Computed values

Q: What does PBEsol give for a neutral As vacancy (site 3 of 4) in InGa5As6 [Pmm2] (24-atom cell)?
A: The mean radial displacement of the defect's first coordination shell (positive outward) is -0.246 Å and the largest displacement of a host atom is 0.947 Å.

Q: What does PBEsol give for the neutral point defect Va_Sn in orthorhombic Sn₂Si₅Ge₇ [Imm2] (28-atom host supercell)?
A: The mean radial displacement of the defect's first coordination shell (positive outward) is -0.551 Å and the largest displacement of a host atom is 0.765 Å.